Simulation summary

* Ge(100)-(2×1), with one H on each dimer atom, gain peak (mostly the antisymmetric deformation of CH3 bonded to C) in the infrared difference spectrum (after less before, reacting groups only, field normal to the surface, 20 cm-1 line width) of the step Ge-H* + Hf(NEtMe)4 → Ge-Hf(NEtMe)3* + HNEtMe, 1.3 nm² cell: r2SCAN+rVV10 (remark: not checked against measurements; this method's intensities are noisy on Si and Ge, and weak ones by twofold or more; the product may have lower forms) infrared intensity gained (per cell, as that of one line of the same height) 15 km/mol
* amorphous In-Ga-Zn oxide (In:Ga:Zn = 1:1:2), In atom (bonded to 6 O; 3.42 Å from the defect) at an O vacancy holding two H (charge 0; as two H on metals; the missing O was bonded to 3 In and 1 Zn; nearest metals In at 2.1 Å, Zn at 2.3 Å, In at 2.5 Å, In at 2.6 Å and Zn at 3.4 Å): LAK on r2SCAN geometries (remark: such values missed their lab check, which had only other elements; a learned potential made the glass; includes a lasting rearrangement of the glass) quadrupole coupling C_Q of ¹¹⁵In 169 MHz
* gas-phase reaction NH3 + Si(CH3)(OSiH3)3 → CH4 + Si(NH2)(OSiH3)3, second reactant: a molecular model of a methyl; surface modeled: a low-k organosilicate: PW6B95-D3(BJ)//ωB97X-D3(BJ) (remark: not checked against measurements) activation enthalpy at 298 K (from separated reactants, singlet path) 203.6 kJ/mol
* indium gallium zinc oxide InGaZnO₄ (P2/m, monoclinic), defect pair of Li replacing Zn and Si replacing Ga (Li_Zn–Si_Ga), cation-ordered phase, lowest-total-energy configuration at each defect charge: HSEsol (remark: not checked against measurements) transition level above valence band (+1/0) 0.28 eV, pressure coefficient of the transition level's height above the valence band (+1/0) -21 meV/GPa, pressure coefficient of the transition level's depth below the conduction band (+1/0) 43 meV/GPa
* α-cristobalite SiO₂(101) with single silanols (one OH per surface Si) at 4.9 per nm², reaction O-SiMe3* + WF6 → O-WF5* + SiMe3F (inhibitor's displacement; following O-H* + SiMe3(NMe2) → O-SiMe3* + HNMe2; the grafted Si is bonded to one O of the surface), 1.63 nm² slab cell: rev-vdW-DF2//r2SCAN+rVV10 (remark: not checked against measurements) adsorption energy before reaction (negative if bound) -0.30 eV, reaction energy (from the separated reactants to the separated products) -0.19 eV, reaction energy (from the separated reactants to the adsorbed products, before desorption) -0.61 eV, desorption energy of the gaseous product 0.42 eV
* β-Si3N4(0001) with 6.0 NH2 and 6.0 NH per nm², etch step (*N)2(*NH)HfF + H2O(g) → (*N)2HfF(OH)···*NH2 (H2O adding across the Hf-N back bond (to *NH); Hf in place of the reacting Si atom; the site also has a dative bond to *NH), 1.50 nm² cell: r2SCAN+rVV10 change in the cell's outward dipole (with the products adsorbed, from the surface before the step) -0.04 e Å
* aqueous conversion of [Pb(NH2OH)(H2O)5]²⁺ (distorted pentagonal pyramidal, singlet, ligand bound by 1 O on N, protonated at amine N) to [Pb(NH2OH)(H2O)3]²⁺ (seesaw, singlet, ligand bound by 1 O on N, protonated at amine N), balanced by liquid water; ligand, in any protonation state: hydroxylamine: LC-ωPBE-D3(BJ)/SMD//B3LYP-D4 with no outer waters (remark: not checked against measurements) standard Gibbs energy change at 25 °C -18.0 kJ/mol
* EtOH adsorbed on chlorinated rutile TiO2(110), with 2.6 terminal Cl and 2.6 bridging Cl per nm², molecularly adsorbed at 0.87 per nm²: r2SCAN+rVV10 deformation energy of the surface 0.36 eV, deformation energy of the adsorbate 0.07 eV, interaction energy of the deformed adsorbate and surface -2.05 eV, nonlocal dispersion term of the adsorption energy -0.35 eV